DFT results

Task: estimate the r2SCAN result for Cu6Sn (R-3m, No. 166).
Answer: lattice parameter a 4.162 Å, unit-cell parameter c 18.22 Å, calculated density 9.113 g/cm3 and mean nearest-neighbour (NN) spacing 2.461 Å

Task: estimate the LDA result for C16H11N3 (P-1, No. 2) (at 4 GPa).
Answer: reciprocal of the direction-averaged inverse hole effective mass 1.521 m_e